DFT-PBEsol predicts that Cu self-diffusion along the coincidence interface of Cu(111) with N-terminated TiN(111) (matched at 4:3 surface cells, rotated by 30°, TiN strained by -2.4% and -2.4%) (remark: the same calculation in r2SCAN missed its lab check; an idealized interface; may depend on the cell's width) has a Cu self-interstitial Em ∥ [-101] of 0.51 eV and a Cu self-interstitial Em ∥ [1-21] of 0.51 eV.